Simulation summary

The reaction O-H* + SiMe(NMe2)3 → O-SiMe(NMe2)2* + HNMe2 (SiMe(NMe2)3 = tris(dimethylamino)(methyl)silane) on a-HfO₂ (6.7 OH/nm²) (at a gas pressure of 10 Pa, in a 1.19 nm² simulation cell) was studied in transition-state theory on optB88-vdW//r²SCAN+rVV10 (remark: r2SCAN+rVV10 missed its lab check on sticking probabilities; one patch of a glass that a learned potential made), where its log10 of the net rate per site in s⁻¹, ignoring competing reactions (150 °C) equals -2.9, its log10 of the net rate per site in s⁻¹, ignoring competing reactions (250 °C) equals -3.1, its log10 of the net rate per site in s⁻¹, ignoring competing reactions (350 °C) equals -3.3 and its log10 of the net rate per site in s⁻¹, ignoring competing reactions (450 °C) equals -3.4.

Within transition-state theory on rev-vdW-DF2//r²SCAN+rVV10, the reaction O-H* + SiMe3(NMe2) → O-SiMe3* + HNMe2 (SiMe3(NMe2) = (dimethylamino)trimethylsilane) on hydroxylated wurtzite ZnO(0001), with 5.6 bridging OH per nm² (1.08 nm² cell, gas at 10 Pa) (remark: this method missed its lab check on sticking probabilities; a lower path may exist; includes a rearrangement of the surface; the polar slab has an unscreened field; with estimated vibrations) is found to have a log10 of the net rate per site in s⁻¹, ignoring competing reactions (150 °C) of -5.3, a log10 of the net rate per site in s⁻¹, ignoring competing reactions (250 °C) of -5.0, a log10 of the net rate per site in s⁻¹, ignoring competing reactions (350 °C) of -4.7 and a log10 of the net rate per site in s⁻¹, ignoring competing reactions (450 °C) of -4.5.

Within transition-state theory on optB88-vdW//r²SCAN+rVV10, the reaction [C2H5O]* + RuCp2 → C5H5* + [C2H5O]Ru(C5H5) (RuCp2 = bis(cyclopentadienyl)ruthenium) at a full inhibitor layer of ethanol (bound by EtOH → C2H5O* + ½ H2; 5.7 per nm²) on bare Ru(0001) slab (at a gas pressure of 10 Pa, in a 1.57 nm² simulation cell) (remark: not checked against measurements; a lower path may exist; from a constrained structure, not a true saddle; with estimated vibrations) is found to have a log10 of the net rate per site in s⁻¹, ignoring competing reactions (150 °C) of -34.1, a log10 of the net rate per site in s⁻¹, ignoring competing reactions (250 °C) of -27.7 and a log10 of the net rate per site in s⁻¹, ignoring competing reactions (350 °C) of -23.3.

Within transition-state theory on r²SCAN+rVV10, the reaction MoO2(acac)2 → C10H13MoO6* + H* (by C-H scission; MoO2(acac)2 = bis(acetylacetonato)dioxomolybdenum) at a full inhibitor layer of acetic acid (bound by AcOH → C2H3O* + O* + ½ H2; 3.9 per nm²), less one molecule per cell, on bare Mo(110) slab (at a gas pressure of 10 Pa, in a 1.54 nm² simulation cell) (remark: not checked against measurements; assumes that the H is carried off; no path to this product was searched; with estimated vibrations) is found to have a log10 of the net rate per site in s⁻¹, ignoring competing reactions (150 °C) of -0.7, a log10 of the net rate per site in s⁻¹, ignoring competing reactions (250 °C) of 1.9 and a log10 of the net rate per site in s⁻¹, ignoring competing reactions (350 °C) of 3.5.

The reaction O-[C4H12NSi]* + HfCl4 → O-HfCl3* + [C4H12NSi]Cl at a full inhibitor layer of bis(dimethylamino)dimethylsilane (bound by SiMe2(NMe2)2 + H* → SiC4H12N* + C2H7N; 3.1 per nm²) on a-Ta₂O₅ (4.7 OH/nm²) (at a gas pressure of 10 Pa, in a 1.27 nm² simulation cell) was studied in transition-state theory on optB88-vdW//r²SCAN+rVV10 (remark: not checked against measurements; one patch of a glass that a learned potential made; the slab has a lower form; with estimated vibrations), where its log10 of the net rate per site in s⁻¹, ignoring competing reactions (150 °C) equals -16.9, its log10 of the net rate per site in s⁻¹, ignoring competing reactions (250 °C) equals -14.0 and its log10 of the net rate per site in s⁻¹, ignoring competing reactions (350 °C) equals -12.0.

The reaction Ru(tmm)(CO)3 → C7H5O3Ru* + H* (by C-H scission; Ru(tmm)(CO)3 = tricarbonyl(trimethylenemethane)ruthenium) at a full inhibitor layer of butylphosphonic acid (bound by BuPO3H2 → PC4H10O3* + ½ H2; 5.4 per nm²), less one molecule per cell, on bare W(110) slab (at a gas pressure of 10 Pa, in a 1.48 nm² simulation cell) was studied in transition-state theory on r²SCAN+rVV10 (remark: not checked against measurements; an unconfirmed saddle; assumes that the H is carried off; the reference layer relaxed to a lower form; with estimated vibrations), where its log10 of the net rate per site in s⁻¹, ignoring competing reactions (150 °C) equals -17.0, its log10 of the net rate per site in s⁻¹, ignoring competing reactions (250 °C) equals -14.4 and its log10 of the net rate per site in s⁻¹, ignoring competing reactions (350 °C) equals -12.6.

The reaction [C2HN3]H* + RuO4 → [C2HN3]ORuO2(OH)* at a full inhibitor layer of 1,2,4-triazole (bound by triazole + NH2* → C2H2N3* + NH3; 3.4 per nm²) on amorphous Si3N4 with 4.3 NH2 and 4.3 NH per nm² (1.16 nm² cell, gas at 10 Pa) was studied in transition-state theory on optB88-vdW//r²SCAN+rVV10 (remark: not checked against measurements; its edge-sharing tetrahedra may be unusually reactive; one patch of a glass that a learned potential made; the slab has a lower form; with estimated vibrations), where its log10 of the net rate per site in s⁻¹, ignoring competing reactions (150 °C) equals -6.6, its log10 of the net rate per site in s⁻¹, ignoring competing reactions (250 °C) equals -5.3 and its log10 of the net rate per site in s⁻¹, ignoring competing reactions (350 °C) equals -4.4.

The reaction O-[C3H9Si]* + MoO2Cl2 → O-MoOCl2(O[C3H9Si])* at a full inhibitor layer of (dimethylamino)trimethylsilane (bound by SiMe3(NMe2) + H* → SiC3H9* + C2H7N; 3.4 per nm²), less one molecule per cell, on silicon (100)-(2×1) surface in which every dimer carries one OH group and one hydrogen atom (OH always on the same side of the row) (at a gas pressure of 10 Pa, in a 1.18 nm² simulation cell) was studied in transition-state theory on rev-vdW-DF2//r²SCAN+rVV10 (remark: not checked against measurements; the product can fall back, so it assumes a further step that takes 1 s; with estimated vibrations), where its log10 of the net rate per site in s⁻¹, ignoring competing reactions (250 °C) equals -9.3, its log10 of the net rate per site in s⁻¹, ignoring competing reactions (400 °C) equals -10.0 and its log10 of the net rate per site in s⁻¹, ignoring competing reactions (550 °C) equals -10.7.

The reaction [C2H3O2]* + Ru(tmm)(CO)3 → [C2H3O2]Ru(tmm)(CO)2* + CO (Ru(tmm)(CO)3 = tricarbonyl(trimethylenemethane)ruthenium) at a full inhibitor layer of acetic acid (bound by AcOH + OH* → C2H3O2* + H2O; 5.7 per nm²) on native cobalt oxide, modelled as wurtzite CoO(0001) with 5.7 bridging OH/nm² (at a gas pressure of 10 Pa, in a 1.40 nm² simulation cell) was studied in transition-state theory on optB88-vdW//r²SCAN+rVV10 (remark: not checked against measurements; an unconfirmed saddle; this method nearly closes the oxide's gap; with estimated vibrations), where its log10 of the net rate per site in s⁻¹, ignoring competing reactions (150 °C) equals -19.2, its log10 of the net rate per site in s⁻¹, ignoring competing reactions (250 °C) equals -15.6 and its log10 of the net rate per site in s⁻¹, ignoring competing reactions (350 °C) equals -13.2.

Within transition-state theory on ωB97M-V//r²SCAN+rVV10, the reaction O-H* + Ru(tmm)(CO)3 → O-Ru(CO)3(tmm·H)* (Ru(tmm)(CO)3 = tricarbonyl(trimethylenemethane)ruthenium) at a full inhibitor layer of butanoic acid (bound by nPrCOOH + OH* → C4H7O2* + H2O; 0.7 per nm²) on model SiOCH: methylated a-SiO₂, 2.8 Si-CH₃ nm⁻², 1.4 OH nm⁻² (at a gas pressure of 10 Pa, in a 1.45 nm² simulation cell) (remark: not checked against measurements; one patch of a glass that a learned potential made; the product can fall back, so it assumes a further step that takes 1 s; the slab may have a lower form; with estimated vibrations) is found to have a log10 of the net rate per site in s⁻¹, ignoring competing reactions (150 °C) of -27.1, a log10 of the net rate per site in s⁻¹, ignoring competing reactions (250 °C) of -24.1 and a log10 of the net rate per site in s⁻¹, ignoring competing reactions (350 °C) of -22.4.

Within transition-state theory on optB88-vdW//r²SCAN+rVV10, the reaction C3H9OSi* + H2O → C3H10OSi + OH* at a full inhibitor layer of (dimethylamino)trimethylsilane (bound by SiMe3(NMe2) + H* → SiC3H9* + C2H7N; 3.4 per nm²) on a-TiO₂ (4.1 OH/nm²) (at a gas pressure of 10 Pa, in a 1.46 nm² simulation cell) (remark: r2SCAN+rVV10 missed its lab check on layers' densities and losses; one patch of a glass that a learned potential made) is found to have a log10 of the net rate per site in s⁻¹, ignoring competing reactions (150 °C) of -3.0, a log10 of the net rate per site in s⁻¹, ignoring competing reactions (250 °C) of -2.2, a log10 of the net rate per site in s⁻¹, ignoring competing reactions (350 °C) of -1.7 and a log10 of the net rate per site in s⁻¹, ignoring competing reactions (450 °C) of -1.3.

The reaction O-H* + Ru(EtCp)2 → O-Ru(EtCp)* + EtCpH (Ru(EtCp)2 = bis(ethylcyclopentadienyl)ruthenium) at a full inhibitor layer of butanal (bound by butanal + H* → C4H9O*; 3.0 per nm²) on hydroxylated ZrO₂(1̄11) in the monoclinic phase, with 4.5 bridging OH/nm² (at a gas pressure of 10 Pa, in a 1.33 nm² simulation cell) was studied in transition-state theory on ωB97M-V//r²SCAN+rVV10 (remark: not checked against measurements; from a constrained structure, not a true saddle; the final products' energy is unknown; with estimated vibrations), where its log10 of the net rate per site in s⁻¹, ignoring competing reactions (150 °C) equals -43.1, its log10 of the net rate per site in s⁻¹, ignoring competing reactions (250 °C) equals -35.2 and its log10 of the net rate per site in s⁻¹, ignoring competing reactions (350 °C) equals -29.9.

The reaction [C6H6N]* + WF6 → F* + [C6H6N]WF5 at a full inhibitor layer of aniline (bound by aniline + OH* → C6H6N* + H2O; 4.5 per nm²) on a-Al₂O₃ (7.2 OH/nm²) (at a gas pressure of 10 Pa, in a 1.11 nm² simulation cell) was studied in transition-state theory on r²SCAN+rVV10 (remark: not checked against measurements; from a constrained structure, not a true saddle; one patch of a glass that a learned potential made; the slab has a lower form; the top may be a constrained point on the way into the layer; with estimated vibrations), where its log10 of the net rate per site in s⁻¹, ignoring competing reactions (250 °C) equals -12.8, its log10 of the net rate per site in s⁻¹, ignoring competing reactions (400 °C) equals -10.1 and its log10 of the net rate per site in s⁻¹, ignoring competing reactions (550 °C) equals -8.3.

Within transition-state theory on rev-vdW-DF2//r²SCAN+rVV10, the reaction Hacac → C5H7O2* + H* (by C-H scission, with the H going to the surface's N; Hacac = acetylacetone (enol)) on clean TiN(100) (at a gas pressure of 10 Pa, in a 1.16 nm² simulation cell) (remark: this method missed its lab check on sticking probabilities; the product can fall back, so it assumes a further step that takes 1 s; with estimated vibrations) is found to have a log10 of the net rate per site in s⁻¹, ignoring competing reactions (150 °C) of -8.2, a log10 of the net rate per site in s⁻¹, ignoring competing reactions (250 °C) of -6.6, a log10 of the net rate per site in s⁻¹, ignoring competing reactions (350 °C) of -7.4 and a log10 of the net rate per site in s⁻¹, ignoring competing reactions (450 °C) of -8.3.

Within transition-state theory on r²SCAN+rVV10, the reaction HfCp(NMe2)3 → C11H22HfN3* + H* (by C-H scission; HfCp(NMe2)3 = (cyclopentadienyl)tris(dimethylamido)hafnium) at a full inhibitor layer of trichloro(propyl)silane (bound by Si(nPr)Cl3 → SiC3H7Cl2* + Cl*; 2.0 per nm²), less one molecule per cell, on bare Cu(111) slab (at a gas pressure of 10 Pa, in a 1.48 nm² simulation cell) (remark: not checked against measurements; an unconfirmed saddle; assumes that the H is carried off; the inhibitors move aside, over an unknown barrier; with estimated vibrations) is found to have a log10 of the net rate per site in s⁻¹, ignoring competing reactions (150 °C) of 4.1, a log10 of the net rate per site in s⁻¹, ignoring competing reactions (250 °C) of 4.1 and a log10 of the net rate per site in s⁻¹, ignoring competing reactions (350 °C) of 3.8.

Within transition-state theory on rev-vdW-DF2//r²SCAN+rVV10, the reaction O-H* + MoCp2H2 → O-MoH2(C5H5)* + CpH (MoCp2H2 = bis(cyclopentadienyl)dihydridomolybdenum) on W native oxide, modeled as a-WO₃ with 4.1 OH/nm² (at a gas pressure of 10 Pa, in a 1.46 nm² simulation cell) (remark: this method missed its lab check on sticking probabilities; one patch of a glass that a learned potential made) is found to have a log10 of the net rate per site in s⁻¹, ignoring competing reactions (150 °C) of -2.5, a log10 of the net rate per site in s⁻¹, ignoring competing reactions (250 °C) of -1.1, a log10 of the net rate per site in s⁻¹, ignoring competing reactions (350 °C) of -0.3 and a log10 of the net rate per site in s⁻¹, ignoring competing reactions (450 °C) of 0.0.

The reaction [C6H5N]H* + Hf(NMe2)4 → [C6H5N]Hf(NMe2)3* + HNMe2 (Hf(NMe2)4 = tetrakis(dimethylamido)hafnium) at a full inhibitor layer of aniline (bound by aniline + OH* → C6H6N* + H2O; 2.7 per nm²), less one molecule per cell, on amorphous MoO3 with 4.1 OH per nm² (a model of molybdenum's native oxide) (1.46 nm² cell, gas at 10 Pa) was studied in transition-state theory on HSE06-D3(BJ)//r²SCAN+rVV10 (remark: not checked against measurements; a higher saddle may lie on the way; a structure isn't fully relaxed; from a constrained structure, not a true saddle; its electronic state is in doubt; one patch of a glass that a learned potential made; with estimated vibrations), where its log10 of the net rate per site in s⁻¹, ignoring competing reactions (150 °C) equals -0.4, its log10 of the net rate per site in s⁻¹, ignoring competing reactions (250 °C) equals 2.1 and its log10 of the net rate per site in s⁻¹, ignoring competing reactions (350 °C) equals 2.1.

Within transition-state theory on optB88-vdW//r²SCAN+rVV10, the reaction Mo(C6H6)2 → C12H11Mo* + H* (by C-H scission) on clean C54-TiSi₂(001) surface (at a gas pressure of 10 Pa, in a 1.57 nm² simulation cell) (remark: r2SCAN+rVV10 missed its lab check on sticking probabilities; a lower, reacted state exists; a structure isn't fully relaxed; the saddle may be that of another motion; the slab has a lower form) is found to have a log10 of the net rate per site in s⁻¹, ignoring competing reactions (150 °C) of -5.3, a log10 of the net rate per site in s⁻¹, ignoring competing reactions (250 °C) of -4.2, a log10 of the net rate per site in s⁻¹, ignoring competing reactions (350 °C) of -3.4 and a log10 of the net rate per site in s⁻¹, ignoring competing reactions (450 °C) of -2.8.

Within transition-state theory on rev-vdW-DF2//r²SCAN+rVV10, the reaction MoO2Cl2 → MoO2Cl* + Cl* at a full inhibitor layer of acetic acid (bound by AcOH → C2H3O2* + ½ H2; 6.8 per nm²) on bare Co(0001) slab (at a gas pressure of 10 Pa, in a 1.47 nm² simulation cell) (remark: not checked against measurements; from a constrained structure, not a true saddle; the adsorbed precursor is ionized, so this holds only at about one per cell; the product can fall back, so it assumes a further step that takes 1 s; the top may be a constrained point on the way into the layer; with estimated vibrations) is found to have a log10 of the net rate per site in s⁻¹, ignoring competing reactions (250 °C) of -14.4, a log10 of the net rate per site in s⁻¹, ignoring competing reactions (400 °C) of -14.2 and a log10 of the net rate per site in s⁻¹, ignoring competing reactions (550 °C) of -14.0.